Simulation summary

When nitrogen on the oxygen site paired with hydrogen at an interstitial site in monoclinic HfO2 (space group P2_1/c) (charge +1, spin 1/2, on the O site with 3 Hf at a mean 2.08 Å, about C1 symmetry, nucleus: Hf with 6 O at 2.05 to 2.24 Å and 1 N at 2.17 Å, 2.17 Å from the atom with the most spin) is calculated with HSE06 (remark: this charge is never the stable one; the isotropic part lacks core polarization), the principal ¹⁷⁷Hf hyperfine value (smallest in size) is -16.0 MHz, the principal ¹⁷⁷Hf hyperfine value (middle in size) is -16.8 MHz and the principal ¹⁷⁷Hf hyperfine value (largest in size) is -17.5 MHz.